Computed values

Calculations on the (100) surface of W3GeSi5 (Fmm2) (6.8 Å film) with GGA-PBE yield a work function of 4.33 eV. Calculations on a (100)-oriented VCoSi surface (Pnma) (8.9-Å-thick slab) with WC yield a work function of 4.70 eV.